1. monoclinic benzene (C₆H₆) (space group P2₁/c): r²SCAN+D3(BJ) calculated band gap 4.5 eV
2. HfRhGe (space group Pnma): DFT-PBEsol mean atomic volume 16 Å^3/atom
3. Sc4HfTaCo6 (space group I4/mmm): DFT-r2SCAN average DOS within approximately ±0.4 eV of the Fermi level 0.387 states/eV per atom, spin polarization near EF 53.07 %, Hill-averaged shear modulus GH 76.24 GPa, aggregate Young's modulus Y (VRH) 190.3 GPa, C11 234.9 GPa, C12 84.61 GPa
4. Al₃N₂As (space group Cmc2₁): DFT-HSE06 longest N–neighbour distance in the first coordination sphere 1.951 angstrom
5. CdMg₂Se₃ (space group C2/m): DFT-HSE06 calculated band gap 1.4 eV
6. CoNiAgCu (space group Pmm2), -0.5% uniaxial strain along [001]: DFT (LDA) average DOS within approximately ±0.2 eV of the Fermi level 1.149 states/eV per atom, mean Fermi velocity ⟨vF⟩ 2.376 10⁵ m/s, spin polarization near EF -64.42 %, max. atomic spin moment ms 1.548 Bohr magnetons, spin-orbit-induced magnetic anisotropy energy (positive for an easy axis) 0.070 meV per atom, E_MCA/V (easy axis positive) 0.948 MJ/m³
7. CuGaSiSe4 (space group Ama2): optB88-vdW (remark: doubtful: it includes the strain energy of another functional's geometry) energy difference ΔE with respect to the I4̄ ordered configuration 45.03 meV per atom
8. Fe₂Ru₂V₃ (space group C2/m), ferromagnetic alignment: DFT-HSE06 net magnetization 0.3 μB/atom
9. CeCoSb2 (space group P4/nmm), +1.6% biaxial strain in the (110) plane: PET-OMat-S (machine-learned potential) mean atomic volume 23 Å^3/atom
10. AuCuBi2O2S2 (space group P-4m2): r²SCAN+D3(BJ) crystal density 9.628 g/cm^3, average nearest-neighbor distance 2.440 angstrom, a-axis lattice constant 3.860 angstrom, length of lattice vector c 8.967 angstrom, ⟨dNN⟩ (Au site, 4-fold coordination) 2.567 angstrom
11. K₂RbCs₃Sb₂ (space group P3m1): DFT-PBEsol (remark: doubtful: the gap is so narrow that the bands may be inverted) electron effective mass m* 0.15 m_0
12. MoZr₂Ge₂Si₄ (space group C222): PET-OMat-S (machine-learned potential) bulk modulus B0 132 GPa